compound & space group & case & theory & remark & lowest ω$_{opt}$(Γ) (< 0 if imaginary) [cm^-1] \\
\hline
hexagonal NbCoAl & P$\bar{6}$2m, #189 & - & SevenNet-l3i5 (machine-learned potential) & doubtful: it relaxed to a cell whose proportions differ from the given one's by over 8% & 86.65 \\
orthorhombic In$_{2}$CuTiS$_{4}$ & Amm2, #38 & - & MACE-MPA-0 (machine-learned potential) & - & 27.71 \\
tetragonal BaPtSi$_{3}$ & I4mm, #107 & biaxially strained by -4.5% in the (001) plane & HSE06 & - & 129.0 \\
tetragonal Rh$_{4}$Co$_{2}$In$_{2}$BC & I4/mmm, #139 & - & PET-OMat-S (machine-learned potential) & - & 40.71 \\
hexagonal LaBiIn$_{2}$O$_{6}$ & P$\bar{6}$m2, #187 & - & SevenNet-l3i5 (machine-learned potential) & - & 29.43 \\
rhombohedral Cd$_{7}$SSe$_{4}$Te$_{2}$ & R$\bar{3}$m, #166 & - & MACE-MPA-0 (machine-learned potential) & - & -28.34 \\
orthorhombic Y$_{2}$Sc$_{2}$BiSe$_{3}$ & Cmmm, #65 & - & PBEsol & - & 54.40 \\
urea phase IV (CH$_{4}$N$_{2}$O) & - & at p = 2 GPa & PET-MAD-S 1.6+D3(BJ) (machine-learned potential) & - & 56.90 \\
tetragonal Pt$_{4}$Co$_{4}$Ge & I4/mmm, #139 & - & LDA & - & 87.22 \\
rhombohedral HfZr$_{7}$C$_{4}$As & R3m, #160 & - & PBEsol & - & 126.0 \\
orthorhombic Cs$_{2}$SeS$_{2}$ & Cmc2$_{1}$, #36 & - & SevenNet-0 (machine-learned potential) & - & 23.12 \\
tetragonal AlTi$_{4}$W$_{5}$ & P4/mmm, #123 & - & PBEsol & - & 41.24 \\
rhombohedral ordered YP$_{0.8}$Sb$_{0.2}$ & R$\bar{3}$m, #166 & - & PET-OMAD-S (machine-learned potential) & - & 71.46 \\
Fe3Al2Ga & P-3m1 & - & PBEsol & - & 149.2 \\
orthorhombic Ta$_{6}$W$_{5}$Al & Immm, #71 & - & MACE-MPA-0 (machine-learned potential) & - & 98.92 \\
trigonal Co$_{5}$Pd$_{4}$Ni & P3m1, #156 & - & PET-OMat-S (machine-learned potential) & - & 36.41 \\
hexagonal MoCo$_{7}$ & P$\bar{6}$m2, #187 & - & r²SCAN & doubtful & 115.6 \\
cubic KBaSrO$_{6}$At & F$\bar{4}$3m, #216 & - & r²SCAN & - & -171.3 \\
hexagonal MgZr$_{4}$InC$_{2}$ & P$\bar{6}$m2, #187 & - & PET-OMat-S (machine-learned potential) & - & 44.30 \\
trigonal PdTl$_{2}$F$_{6}$ & P$\bar{3}$m1, #164 & - & LDA & - & 59.76 \\
tetragonal YRh$_{2}$GaPb & P4/nmm, #129 & - & HSE06 & doubtful: it relaxed to a cell whose proportions differ from the given one's by over 8% & -35.32 \\
BeAu2F4 & I-42m & - & PET-MAD-S 1.6 (machine-learned potential) & - & -63.33 \\
CaPt2GaPb & P4/nmm & - & PBEsol & - & 35.08 \\
trigonal B$_{6}$PBi$_{3}$Sb$_{2}$ & P3m1, #156 & - & PBEsol & - & 44.84 \\